With RS-DDH, we obtain for O9 Sc4 Sr3 (R3, rhombohedral) a calculated band gap E_g of 5.79 eV.

Calculations on InAu2Sb (Pm) (-1.5% uniaxial strain along [010]) with rev-vdW-DF2 yield a calculated band gap E_g of 0.00 eV.

With r2SCAN meta-GGA, we obtain for anti-CdI2-type Ti₂O (P3̄m1, trigonal) (uniaxial strain ∥ [11̄00]: +2%, transverse dimensions constant) a calculated band gap E_g of 0.00 eV.

Calculations on Cr1 Ge4 V3 Zr4 (C2/m, monoclinic) (under 5 GPa pressure) with HSE06 hybrid DFT yield a calculated band gap E_g of 0.00 eV.